DFT results

compound & theory & remark & density of the dielectric [g cm⁻³] & optical dielectric constant of the insulator \\
\hline
gallium nitride covered by amorphous B0.6Hf0.4O1.7 & DFT-r2SCAN & a learned potential made the glass & 4.866 & 2.815 \\
monolayer molybdenum diselenide covered by amorphous Sr0.6Zn0.4O & DFT-r2SCAN & a learned potential made the glass; this method failed its lab check & 4.714 & 3.504 \\
indium arsenide covered by amorphous Ca0.6Hf0.4O1.4 & DFT-r2SCAN & a learned potential made the glass; this method failed its lab check & 5.374 & 3.384 \\
amorphous Er0.7Zn0.3O1.35 on Si & DFT-r2SCAN & a learned potential made the glass; this method failed its lab check & 8.138 & 3.848 \\
monolayer tungsten diselenide covered by amorphous B0.6Al0.4O1.5 & DFT-r2SCAN & a learned potential made the glass; this method failed its lab check & 2.106 & 2.210 \\
gallium nitride covered by amorphous B0.9La0.1O1.5 & DFT-r2SCAN & a learned potential made the glass & 2.353 & 2.276 \\
germanium covered by amorphous Hf0.9Al0.1O1.95 & DFT-r2SCAN & a learned potential made the glass; this method failed its lab check & 8.418 & 3.997 \\
4H-SiC covered by amorphous Hf0.6P0.4O1.6N0.4 & DFT-r2SCAN & a learned potential made the glass & 5.711 & 3.287 \\
monolayer molybdenum ditelluride covered by amorphous Ga0.8Si0.2O1.16N0.29 & DFT-r2SCAN & a learned potential made the glass; this method failed its lab check & 4.208 & 3.296 \\
monolayer tungsten disulfide covered by amorphous Ge0.6Zr0.4O2 & DFT-r2SCAN & a learned potential made the glass; this method failed its lab check & 4.156 & 3.186 \\
4H-SiC covered by amorphous Si0.6Mg0.4O1.6 & DFT-r2SCAN & a learned potential made the glass & 2.463 & 2.311 \\
4H-SiC covered by amorphous Si0.7Sr0.3O1.7 & DFT-r2SCAN & a learned potential made the glass & 2.895 & 2.362 \\
amorphous PrYO3 on Ge & DFT-r2SCAN & a learned potential made the glass; this method failed its lab check & 5.571 & 3.920 \\
SiGe covered by amorphous Zr0.8Hf0.2O1.45N0.36 & DFT-r2SCAN & a learned potential made the glass; this method failed its lab check & 6.052 & 5.004 \\
amorphous Ge0.6Si0.4O2 on InGaP2 & DFT-r2SCAN & a learned potential made the glass; this method failed its lab check & 3.045 & 2.345 \\
4H-SiC covered by amorphous Zn0.7Ti0.3O1.3 & DFT-r2SCAN & a learned potential made the glass & 4.759 & 4.250 \\
silicon covered by amorphous Ta0.9B0.1O2.4 & DFT-r2SCAN & a learned potential made the glass; this method failed its lab check & 6.469 & 3.810 \\
gallium nitride covered by amorphous Zr0.9Ga0.1O1.95 & DFT-r2SCAN & a learned potential made the glass & 5.135 & 4.337 \\
silicon covered by amorphous SiTiO4 & DFT-r2SCAN & a learned potential made the glass; this method failed its lab check & 2.429 & 2.849 \\
gallium nitride covered by amorphous Al2Sn2O7 & DFT-r2SCAN & a learned potential made the glass & 4.814 & 3.376 \\
amorphous Sn0.7La0.3O1.85 on InAs & DFT-r2SCAN & a learned potential made the glass; this method failed its lab check & 6.226 & 3.986 \\
4H-SiC covered by amorphous Al0.6In0.4O1.29N0.14 & DFT-r2SCAN & a learned potential made the glass & 4.579 & 3.491 \\
InGaAs2 covered by amorphous MgO0.61N0.26 & DFT-r2SCAN & a learned potential made the glass; this method failed its lab check & 2.766 & 3.708 \\
germanium covered by amorphous Ta0.6Si0.4O2.3 & DFT-r2SCAN & a learned potential made the glass; this method failed its lab check & 5.042 & 3.119 \\